At the DD-PBE0 on HSE06 geometries level, Ta_Si in diamond cubic Si (charge 0, spin 1/2, about D2d symmetry, nucleus: Si with 4 Si at 2.35 to 2.36 Å, 3.88 Å from the atom with the most spin, mean of 4 alike) (remark: the isotropic part lacks core polarization) shows an isotropic part of the ²⁹Si hyperfine tensor of -0.87 MHz and an axial component b of the ²⁹Si hyperfine tensor (A∥ = a + 2b) of 0.15 MHz.